First-principles data

Within rev-vdW-DF2, Cu(iPr-amd) adsorbed on Al/Cu-terminated η2-CuAl(001) (axes b < c < a) (iPr-amd: N,N'-diisopropylacetamidinate) (remark: this method missed its lab check on binding energies) is found to have a harmonic free energy of adsorption at 10 Pa (200 °C) of -2.69 eV, a harmonic free energy of adsorption at 10 Pa (300 °C) of -2.37 eV and a harmonic free energy of adsorption at 10 Pa (400 °C) of -2.06 eV.
Within rev-vdW-DF2, SiH3CH3 adsorbed on tetragonal MoSi2(110) with mixed Mo/Si termination (remark: this method missed its lab check on binding energies) is found to have a harmonic free energy of adsorption at 10 Pa (200 °C) of -0.25 eV, a harmonic free energy of adsorption at 10 Pa (300 °C) of -0.01 eV and a harmonic free energy of adsorption at 10 Pa (400 °C) of 0.23 eV.